HSE06 ΔSCF on r2SCAN+rVV10 geometries run on amorphous SiO2 after drying, with 1.4 free OH/nm² and exposed, strained Si centers, F atom (in C4F6; bonded to C; F-C 1.36 Å; one of 4 alike) of reacted hexafluorobutadiene (inserted into a surface Si-O bond), areal coverage of 0.69 per square nanometer (remark: not checked against measurements; one small patch, and a learned potential made the glass; the surface is metastable, as it has a lower form; other products may be lower) finished: F 1s core-level shift relative to F bonded to C in gas-phase C4F6 (heavy-atom neighbor at 1.31 Å) = -1.66 eV
r2SCAN ΔSCF on r2SCAN+rVV10 geometries run on hydrogen-passivated Si(100)-2×1 surface with a single H on every dimer atom, F atom (in C4F5; bonded to C; F-C 1.31 Å; one of 4 alike) of reacted hexafluorobutadiene (split into C4F5 (on Si) and F (on Si)), areal coverage of 0.85 per square nanometer (remark: not checked against measurements; other products may be lower) finished: F 1s core-level shift relative to F bonded to C in gas-phase C4F6 (heavy-atom neighbor at 1.31 Å) = -1.91 eV, initial-state part of the F 1s shift (relative to F bonded to C in gaseous C4F6, 1.31 Å from its heavy neighbour) = -0.60 eV, final-state (screening) part of the F 1s shift (relative to F bonded to C in gaseous C4F6, 1.31 Å from its heavy neighbour) = -1.31 eV
HSE06 ΔSCF on r2SCAN geometries run on baddeleyite-type HfO2, F substitutional on O paired with N in an interstitial position, charge 0, on the O site with 3 Hf at 2.04 to 2.14 Å, atom: F with 3 Hf at 2.18 to 2.24 Å and 6 O at 2.28 to 2.65 Å, part of the defect (remark: such values missed their lab check, which had only other elements) finished: F 1s core-level shift with respect to F_O in the +1 charge state = -0.79 eV
HSE06 ΔSCF on r2SCAN+rVV10 geometries run on hydroxylated α-Al2O3(0001) termination with 15.3 μ-OH/nm², F atom (bonded to Ga; accepting an H bond from O; one of 3 alike) of intact adsorbed GaF3, areal coverage of 0.73 per square nanometer (remark: not checked against measurements) finished: chemical shift ΔEb of the fluorine 1s binding energy relative to fluorine bonded to gallium in GaF3 vapour = -3.17 eV
r2SCAN ΔSCF run on GaInO4Zn in P2/m, #10, F in an interstitial position paired with F in an interstitial position, Ga and Zn ordered in rows, charge -2, on the O site with 2 Ga at 1.90 Å and 2 Zn at 1.99 to 2.34 Å, atom: F with 2 Ga at 1.91 to 1.96 Å, 1 Zn at 2.23 Å and 3 O at 2.41 to 2.46 Å, part of the defect (remark: such values missed their lab check, which had only other elements) finished: F 1s core-level shift with respect to F_O in the +1 charge state = -1.86 eV, F 1s initial-state CLS vs. F_O (q = +1) = -2.29 eV, F 1s XPS shift due to final-state effects (referenced to fluorine substituting for oxygen in the +1 charge state) = 0.43 eV
PBEsol ΔSCF on r2SCAN+rVV10 geometries run on O(2×1)/Mo(110) with threefold-hollow adsorption at θ_O = 0.5, F atom (bonded to Mo; F-Mo 1.84 Å; one of 2 alike) of intact adsorbed MoF6, areal coverage of 0.89 per square nanometer (remark: not checked against measurements; partly dissociated, with a bond stretched by over 18%; at best metastable, as a reacted form is lower; a bond of the surface opens) finished: BE(F 1s) + Φ(adsorbate-free surface) − BE(F 1s, F bonded to Mo in MoF6 gas) = -4.04 eV
r2SCAN ΔSCF on r2SCAN+rVV10 geometries run on uncovered (0001) face of ruthenium, F atom (bonded to C; F-C 1.38 Å; one of 2 alike) of intact adsorbed hexafluorobutadiene, areal coverage of 0.99 per square nanometer (remark: not checked against measurements) finished: F 1s CLS w.r.t. C-bound F in C4F6(g) (heavy-neighbour distance 1.35 Å, adsorbate-free surface WF added) = -3.66 eV, initial-state part of the F 1s shift (relative to F bonded to C in gaseous C4F6, 1.35 Å from its heavy neighbour, after adding the adsorbate-free surface's work function) = -0.87 eV, final-state (screening) part of the F 1s shift (relative to F bonded to C in gaseous C4F6, 1.35 Å from its heavy neighbour, after adding the adsorbate-free surface's work function) = -2.79 eV